{"compound": "Ta-doped Σ13 (510)[001] symmetric tilt grain boundary in fcc Cu", "system": "one solute atom per 0.98 nm²", "method": "PBEsol", "remark": "the same calculation in r2SCAN missed its lab check", "segregation energy from a substitutional site in bulk Cu (negative if bound) (most stable site) [eV]": -1.09}